Simulation summary

Compound & Symmetry & Method & Remark & Result \\
\hline
C15 CaPd2 & - & PET-OMat-S (machine-learned potential) & without LO-TO splitting & highest optical phonon frequency at Γ 238 cm^-1 \\
CoCu & P-6m2 & LDA & - & average DOS within approximately ±0.2 eV of the Fermi level 1.185 states/eV per atom; Fermi velocity averaged over the Fermi surface 2.755 10⁵ m/s; spin polarization around the Fermi energy -64.27 %; largest single-site spin moment (m_max) 1.395 Bohr magnetons \\